formula & case & functional & remark & result \\
\hline
aqueous [Ga(C10H8N2)(H2O)4]³⁺ & octahedral, singlet, ligand bound by 2 ring N; ligand, in any protonation state: 2,2′-bipyridine & B3LYP-D4/C-PCM with no outer waters & - & O–H bond length for the most positively charged H 0.974 angstrom; ZPVE 691.9 kJ/mol; coordination number of Ga 6 \\
aqueous [Hf(H$_3$SiO$_4$)$_2$(H$_2$O)$_6$]²⁺ ion & dodecahedral, singlet, ligand bound by 2 O, protonated at O ×6; ligand, in any protonation state: silicate & B3LYP-D4/C-PCM with no outer waters & - & O–H bond length for the most positively charged H 0.971 angstrom; ZPVE 648.8 kJ/mol; coordination number of Hf 8 \\
aqueous [Ge(C4H3O5)(OH)3]²⁻ & trigonal bipyramidal, singlet, ligand bound by 1 alcohol O and 1 carboxyl O; ligand, in any protonation state: L-malate & B3LYP-D4/C-PCM with no outer waters & - & O–H bond length for the most positively charged H 0.969 angstrom; ZPVE 307.9 kJ/mol; coordination number of Ge 5 \\
[TeO$_2$(C$_2$H$_4$NO$_2$)$_2$(OH)]⁻ anion in water & distorted octahedral, singlet, ligand bound by 2 amine N and 1 carboxyl O; ligand, in any protonation state: glycinate & B3LYP-D4/C-PCM with no outer waters & - & O–H bond length for the most positively charged H 0.975 angstrom; ZPVE 419.5 kJ/mol; coordination number of Te 6 \\
monocation [InI$_2$(H$_2$O)$_4$]⁺ in water solution & distorted octahedral, singlet & B3LYP-D4/C-PCM with no outer waters & - & O–H bond length for the most positively charged H 0.974 angstrom; ZPVE 261.0 kJ/mol; coordination number of In 6 \\
[MoO$_3$(HPO$_4$)]2- in aqueous media & tetrahedral, singlet, ligand bound by 1 phosphoryl O, protonated at phosphoryl O; ligand, in any protonation state: phosphate & B3LYP-D4/C-PCM with no outer waters & - & O–H bond length for the most positively charged H 0.972 angstrom; ZPVE 93.6 kJ/mol; coordination number of Mo 4 \\
aqueous [ReO3(C4H5O6)(H2O)] & distorted octahedral, singlet, ligand bound by 1 alcohol O and 1 carboxyl O, protonated at alcohol O and carboxyl O ×2; ligand, in any protonation state: L-tartrate & B3LYP-D4/C-PCM with no outer waters & - & O–H bond length for the most positively charged H 0.979 angstrom; ZPVE 368.4 kJ/mol; coordination number of Re 6 \\
[Te(H$_3$SiO$_4$)(OH)$_3$] in aqueous solution & seesaw, singlet, ligand bound by 1 O, protonated at O ×3; ligand, in any protonation state: silicate & B3LYP-D4/C-PCM with no outer waters & - & O–H bond length for the most positively charged H 0.969 angstrom; ZPVE 228.6 kJ/mol; coordination number of Te 4 \\
monocation [PtI(H$_2$O)$_3$]⁺ in water solution & square planar, singlet & B3LYP-D4/C-PCM with no outer waters & - & O–H bond length for the most positively charged H 0.976 angstrom; ZPVE 204.6 kJ/mol; coordination number of Pt 4 \\
[Y(C$_6$H$_4$O$_2$)(OH)(H$_2$O)$_5$] in aqueous solution & dodecahedral, singlet, ligand bound by 2 phenolic O; ligand, in any protonation state: catecholate & B3LYP-D4/C-PCM with no outer waters & - & O–H bond length for the most positively charged H 0.970 angstrom; ZPVE 569.5 kJ/mol; coordination number of Y 8 \\
aqueous [MoOCl2(OH)3]²⁻ & distorted octahedral, doublet & B3LYP-D4/C-PCM with no outer waters & - & O–H bond length for the most positively charged H 0.971 angstrom; ZPVE 114.3 kJ/mol; coordination number of Mo 6 \\
[Cr(SO$_4$)(OH)(H$_2$O)$_4$] in aqueous solution & octahedral, quartet, ligand bound by 1 sulfuryl O; ligand, in any protonation state: sulfate & B3LYP-D4/C-PCM with no outer waters & - & O–H bond length for the most positively charged H 0.973 angstrom; ZPVE 346.6 kJ/mol; coordination number of Cr 6 \\
aqueous [Cu(C6H15NO3)(H2O)]²⁺ & trigonal bipyramidal, doublet, ligand bound by 3 alcohol OH and 1 amine N, protonated at coordinated alcohol O ×3; ligand, in any protonation state: triethanolamine & B3LYP-D4/C-PCM with no outer waters & a structure keeps a stray imaginary mode & O–H bond length for the most positively charged H 0.973 angstrom; ZPVE 659.1 kJ/mol; coordination number of Cu 5 \\
aqueous [Co(C10H13N2O8)(H2O)]⁻ & distorted octahedral, quartet, ligand bound by 2 amine N and 3 carboxyl O, protonated at carboxyl O; ligand, in any protonation state: ethylenediaminetetraacetate & B3LYP-D4/C-PCM with no outer waters & - & O–H bond length for the most positively charged H 0.977 angstrom; ZPVE 721.5 kJ/mol; coordination number of Co 6 \\
[Ca(C$_6$H$_5$O$_7$)(OH)(H$_2$O)$_3$]2- in aqueous media & distorted capped trigonal prismatic, singlet, ligand bound by 1 alcohol OH and 2 carboxyl O, protonated at coordinated alcohol O; ligand, in any protonation state: citrate & B3LYP-D4/C-PCM with no outer waters & - & O–H bond length for the most positively charged H 0.969 angstrom; ZPVE 522.4 kJ/mol; coordination number of Ca 7 \\